Computed values

r2SCAN+rVV10 on rev-vdW-DF2 geometries run on uncoated rutile-phase GeO₂(110), ordered monolayer of the carboxylic acid C7H6O2 (R-COOH → RCOO* + H*, R = phenyl, H* on a surface anion), 4.2 molecules per nm², 3 per cell (remark: this kind of calculation missed its lab check; sensitive to the slab's thickness; such changes were mostly too negative) finished: work function change upon coating (vacuum level shift, no band bending) = -2.89 eV
DFT-HSE06 run on alpha-Al2O3 (R-3c), C on O's site next to interstitial H, net spin 1 μB at charge 0 and 0 μB at charge -1 (remark: such values missed their lab check) finished: emission FWHM at 0 K for electron capture in charge state 0 = 0.79 eV, photoluminescence linewidth at 0 K for recombination of a valence-band hole with the defect in charge state -1 = 0.70 eV